Calculated properties

## CoPt3GeSi3 in Pm
DFT-PBE results
density of states within about 0.2 eV of the Fermi energy: 0.298 states/eV per atom

## MgReSbBi in I4/mmm
DFT-PBEsol results
remark: doubtful
density of states within about 0.2 eV of the Fermi energy: 0.783 states/eV per atom

## Zintl phase sodium thallide, +3% biaxial strain in (110), no Poisson relaxation
DFT (r2SCAN) results
density of states within about 0.2 eV of the Fermi energy: 0.383 states/eV per atom
average band velocity magnitude at E_F: 6.340 10⁵ m/s

## TaVCN in Pmm2, at 4 GPa
DFT-PBEsol results
density of states within about 0.2 eV of the Fermi energy: 0.715 states/eV per atom
average band velocity magnitude at E_F: 2.708 10⁵ m/s